Simulation summary

low-density amorphous structure of InGaZnO4 at 4.75 grams per cubic centimetre, H atom (of a hydroxyl; nearest O at 0.977 and 1.91 Å; its O has Ga at 1.89 Å (which has 4 O), In at 2.17 Å (5 O)) at interstitial H (charge +1; as a hydroxyl; nearest metals Ga at 2.5 Å, Ga at 2.7 Å, In at 2.8 Å, Ga at 3.3 Å and Ga at 3.9 Å) by r²SCAN (remark: such values missed their lab check, which had only other elements; a learned potential made the glass; includes a lasting rearrangement of the glass) => ²H quadrupolar coupling constant (C_Q) 0.258 MHz, electric field gradient asymmetry parameter 0.05